- Pt12AuSb3 (P4/mmm, #123), Fe on the Pt site (Fe_Pt) (site 1 of 5), 1 in every 24 substituted: r2SCAN+rVV10 (remark: doubtful: it includes the strain energy of another functional's geometry) substitution energy -0.50 eV
- La2AsTe (R3m), I substituting for Te, 1 in 13: r2SCAN+D4 substitution energy 0.33 eV
- tialite (Al2TiO5), Ru on the Ti site (Ru_Ti), 1 in every 6 substituted: MACE-MPA-0 (machine-learned potential) substitution energy 7.35 eV
- NbTi2Si2C5 (P3m1), Ge substituting for C (next to 3 Si and 1 Ti), 1 in 15: MACE-MPA-0 (machine-learned potential) substitution energy 1.17 eV